{"formula": "gas-phase dissociation Sn(tBu)(NMe2)3⁺ → Sn(tBu)(NMe2)2 + NMe2⁺ (rearranged)", "xc": "ωB97M-V//ωB97X-D3(BJ)", "remark": "not checked against measurements", "fragmentation energy at 0 K [eV]": 1.35}
{"formula": "the aqueous cleavage of the Si-O bond of Si(OH)F2-OH by HO2⁻ (keeping its O-O bond)", "case": "3 further explicit waters, etchant at 1 mol/L, associative path", "xc": "PBE0-D3(BJ)/SMD//B3LYP-D4", "remark": "this method missed its lab check; the change with temperature is unreliable", "log10 of the pseudo-first-order Eyring rate constant per bond in s⁻¹ at 80 °C and 1 mol/L etchant": -0.1}
{"formula": "Pca2₁ Hf0.5Zr0.5O2 with Y on 12.5% and Mo on 6.25% of the cation sites", "case": "fully relaxed, one Hf13Zr13Y4Mo2O64 SQS, uniform shift-across (SA) switching path through Pbcm, O passing through the cation planes", "xc": "r²SCAN+rVV10", "V‡ per cation site [Å^3]": 33.30, "calculated VBM–CBM gap (at the transition state) [eV]": 1.5}
{"formula": "α-cristobalite SiO2(101) with 4.9 Q³ silanols/nm²", "case": "O atom (in C5H7CuO2; bonded to C and Cu; one of 2 alike) of the adsorbed product of the step O-H* + Cu(acac)2 → O-Cu(acac)* + Hacac, surface coverage 0.61 nm⁻²", "xc": "r²SCAN+rVV10", "remark": "the product may have lower forms", "oxygen–carbon bond length [Å]": 1.27, "oxygen–copper bond length [Å]": 1.85, "vertical distance above the highest heavy atom of the adsorbate-free surface [Å]": 2.5}
{"formula": "pristine MgO(100)", "case": "ordered monolayer of the thiol C8H18S (R-SH → RS* + H*, R = octyl, H* on a surface anion), 3.25 molecules/nm², 2 per cell", "xc": "rev-vdW-DF2", "remark": "not checked against measurements; protons moved, so the layer isn't quite the equation's product", "reaction energy per molecule relative to the uncoated surface and gas-phase molecules (negative = favorable) [eV]": -1.13, "grafting energy per unit area from the vapour onto the ungrafted surface (negative = favourable) [eV/nm²]": -3.7}
{"formula": "zinc-blende gallium monoarsenide", "case": "As_Ga-N_As pair, charge 0, C3v symmetry, local vibrational mode: the 2nd highest of 2", "xc": "DFT-r2SCAN", "remark": "may lie within the host's longitudinal optical band", "harmonic wavenumber shift Δν for ¹⁵N-for-¹⁴N substitution at the defect's nitrogen atom [1/cm]": -2.1}
{"formula": "ordered Hf0.5Zr0.5O2", "sg": "#7", "case": "Al_Hf-Sc_Hf pair, polar orthorhombic phase, Hf and Zr in alternate (001) planes, charge -1, spin 1/2, about C1 symmetry, nucleus: Al with 6 O at 1.91 to 2.01 Å, part of the defect, 1.91 Å from the atom with the most spin", "xc": "r²SCAN on HSE06 geometries", "remark": "this charge is never the stable one; the isotropic part lacks core polarization", "isotropic ²⁷Al HFCC [MHz]": -27.9, "b(²⁷Al) = (A∥ − A_iso)/2 [MHz]": 0.89}
{"formula": "bare GaN(10-10)", "case": "reaction NH3(g) → NH2* + H* (dissociative adsorption; NH2 goes to the Ga atom and H to the N atom) at two top atoms that face each other across a trough (bare Ga and bare N), slab model with a 1.32 nm² lateral cell", "xc": "ωB97M-V//r²SCAN+rVV10", "remark": "r2SCAN+rVV10 missed its lab check on barriers", "activation barrier relative to the adsorbed state [eV]": 0.29, "TS energy vs. separated reactants [eV]": -1.33, "Ea,rev [eV]": 0.38}